First-principles data

r2SCAN+rVV10 predicts that the reaction B-N + CH3OH → B-OCH3 + H-N of one molecule with one B-N bond in Si28B24N54C8H10 model of amorphous SiBCN with 8 at.% hydrogen (at one 1.44 Å bond picked as typical, with the attacked B bonded to 2 N and 1 C, and the leaving N to 2 B and 1 Si at angles of 117° and 121° to the bond, with the molecule beside it, before it reacts) (remark: the glass is a bond-switching model; other bonds change too) has a distance from the attacked B to the leaving N of 1.45 Å, a distance from the attacked B to the molecule's O of 2.51 Å, a distance from the molecule's O to the transferred H of 0.97 Å and a distance from the leaving N to the transferred H of 3.90 Å.